* one CO molecule on free-standing monolayer 1H-MoS2, vacancy of one Mo plus all six S neighbours, chemisorbed: r2SCAN+rVV10 (remark: one such state, which may not be the lowest) maximum atomic displacement Δr_max within the membrane 0.20 Å, total spin magnetic moment 0.00 Bohr magnetons, size of the largest atomic magnetic moment antiparallel to the main moment, integrated over its PAW sphere 0.52 Bohr magnetons, μ_max (PAW sphere) 0.56 Bohr magnetons